Simulation summary

compound	system	theory	remark	result
wurtzite GaN co-doped with Li (8.33% of cation sites) and P (8.33% of cation sites)	stress-free, one quasi-random Ga40Li4P4N48 cell, single domain	DFT-LDA	the same calculation in r2SCAN+rVV10 missed its lab check	piezoelectric coefficient d31 -1.6 pm/V; piezoelectric coefficient d15 -3.4 pm/V
polar orthorhombic (Pca2_1) Hf0.5Zr0.5O2, Si on 6.25% of cation sites, uncompensated O vacancies on 3.12% of O sites	stress-free, one quasi-random Hf15Zr15Si2O62 cell, single domain, axis 1 the long one and 3 along the polarization as counted from fluorite	r2SCAN+rVV10	not checked against measurements; the polar phase is strongly distorted; uncertain, as one strain is very soft	piezoelectric coefficient d31 -3.6 pm/V; piezoelectric coefficient d32 -1.0 pm/V; piezoelectric coefficient d15 -4.5 pm/V; piezoelectric coefficient d24 9.3 pm/V
La,Gd-codoped polar orthorhombic (Pca2_1) ZrO2 with La on 6.25% and Gd on 6.25% of the cation sites and compensating vacancies on 3.12% of the O sites	stress-free, one quasi-random Zr28La2Gd2O62 cell, single domain, axis 1 the long one and 3 along the polarization as counted from fluorite	DFT (PBEsol)	not checked against measurements; the polar phase is strongly distorted; uncertain, as one strain is very soft	piezoelectric coefficient d31 17.9 pm/V; piezoelectric coefficient d32 -8.6 pm/V; piezoelectric coefficient d15 13.2 pm/V; piezoelectric coefficient d24 30.3 pm/V
wurtzite AlN with Sc on 41.7% of the cation sites	stress-free, one quasi-random Al28Sc20N48 cell, single domain	HSE06 hybrid DFT	uncertain, as one strain is very soft	piezoelectric coefficient d31 -14.0 pm/V; piezoelectric coefficient d15 -1.9 pm/V
La-doped ferroelectric orthorhombic HfO2 (Pca2_1) with 12.5% of the cations substituted, the dopants clustered on neighboring sites and charge-compensating vacancies on 3.12% of the O sites	stress-free, Hf28La4O62 cell, single domain, axis 1 the long one and 3 along the polarization as counted from fluorite	DFT (PBEsol)	not checked against measurements; the polar phase is strongly distorted; uncertain, as one strain is very soft	piezoelectric coefficient d31 0.9 pm/V; piezoelectric coefficient d32 -3.2 pm/V; piezoelectric coefficient d15 7.5 pm/V; piezoelectric coefficient d24 27.4 pm/V
polar orthorhombic (Pca21) ZrO2 with Yb on 12.5% of the cation sites and compensating vacancies on 3.12% of the O sites	stress-free, one quasi-random Zr28Yb4O62 cell, single domain, axis 1 the long one and 3 along the polarization as counted from fluorite	DFT-LDA	not checked against measurements; the polar phase is strongly distorted; uncertain, as one strain is very soft; the atoms moved further after the cell was relaxed, which leaves some stress	piezoelectric coefficient d31 15.9 pm/V; piezoelectric coefficient d32 -10.5 pm/V; piezoelectric coefficient d15 1.4 pm/V; piezoelectric coefficient d24 26.5 pm/V
polar orthorhombic (Pca21) Hf0.5Zr0.5O2 with Ge on 6.25% of the cation sites and uncompensated vacancies on 3.12% of the O sites	stress-free, one quasi-random Hf15Zr15Ge2O62 cell, single domain, axis 1 the long one and 3 along the polarization as counted from fluorite	DFT-LDA	not checked against measurements	piezoelectric coefficient d31 -4.1 pm/V; piezoelectric coefficient d32 -3.8 pm/V; piezoelectric coefficient d15 -7.9 pm/V; piezoelectric coefficient d24 6.8 pm/V
La,Ti-codoped polar orthorhombic (Pca2_1) HfO2 with La on 12.5% and Ti on 6.25% of the cation sites and compensating vacancies on 3.12% of the O sites	stress-free, one quasi-random Hf26La4Ti2O62 cell, single domain, axis 1 the long one and 3 along the polarization as counted from fluorite	r2SCAN+rVV10	not checked against measurements; the polar phase is strongly distorted; uncertain, as one strain is very soft	piezoelectric coefficient d31 -2.5 pm/V; piezoelectric coefficient d32 0.4 pm/V; piezoelectric coefficient d15 -8.3 pm/V; piezoelectric coefficient d24 4.7 pm/V